Simulation summary

Calculations on ZrO2 in the orthorhombic Pbcn structure with 37.5% Sn substitution on the cation sublattice (fully relaxed Zr20Sn12O64 supercell, one special quasi-random structure) with r2SCAN+rVV10 (remark: not checked against measurements; the monoclinic phase is strongly distorted) yield a relative energy with respect to the monoclinic phase of 9.3 meV per formula unit. With HSE06 on r2SCAN+rVV10 geometries, we obtain for Ga,Nb co-doped antipolar orthorhombic Pbca ZrO2 with 12.5% Ga and 12.5% Nb on the cation sites (fully relaxed Zr24Ga4Nb4O64 supercell, one special quasi-random structure) (remark: not checked against measurements) a relative energy with respect to the monoclinic phase of 95.0 meV per formula unit. With DFT-LDA, we obtain for tetragonal La:ZrO2 (space group P42/nmc) with 12.5% La on the cation sublattice, 3.12% compensating vacancies on the O sublattice and sequential dopant filling of adjacent cation layers perpendicular to the polar phase's c axis (Zr28La4O62 supercell, cell shape and volume relaxed to zero stress) (remark: the same calculation in r2SCAN+rVV10 missed its lab check; the tetragonal cell is distorted, and is tetragonal only on average) a relative energy with respect to the monoclinic phase of -60.8 meV per formula unit. With r2SCAN+rVV10, we obtain for non-polar orthorhombic (Pbcn) HfO2 with Ge on 25% of the cation sites (stress-free, one quasi-random Hf24Ge8O64 cell) (remark: not checked against measurements; the monoclinic phase is strongly distorted) a relative energy with respect to the monoclinic phase of 9.9 meV per formula unit. With HSE06 on r2SCAN+rVV10 geometries, we obtain for the antipolar Pbca phase of Hf0.5Zr0.5O2 with 37.5% Ti substitution on the cation sublattice (fully relaxed Ti12Hf10Zr10O64 supercell, one special quasi-random structure) (remark: not checked against measurements) a relative energy with respect to the monoclinic phase of 104.3 meV per formula unit. With HSE06 on r2SCAN+rVV10 geometries, we obtain for tetragonal (P42/nmc) HfO2 with Ge on 18.8% of the cation sites (stress-free, one quasi-random Hf26Ge6O64 cell) (remark: the same calculation in r2SCAN+rVV10 missed its lab check; the monoclinic phase is strongly distorted; the tetragonal cell is distorted, and is tetragonal only on average) a relative energy with respect to the monoclinic phase of 28.1 meV per formula unit. With r2SCAN+rVV10, we obtain for lanthanum-doped tetragonal ZrO2 (space group P42/nmc) with La on 18.8% of its cation sites and compensating vacancies on 4.69% of its O sites (fully relaxed Zr26La6O61 supercell, one special quasi-random structure) (remark: this method missed its lab check; the tetragonal cell is distorted, and is tetragonal only on average; nearer to cubic than to tetragonal) a relative energy with respect to the monoclinic phase of -106.8 meV per formula unit. With GGA-PBEsol, we obtain for the antipolar Pbca phase of HfO2 with 12.5% Si substitution on the cation sublattice (fully relaxed Hf28Si4O64 supercell, one special quasi-random structure) (remark: not checked against measurements; the monoclinic phase is strongly distorted) a relative energy with respect to the monoclinic phase of 119.1 meV per formula unit.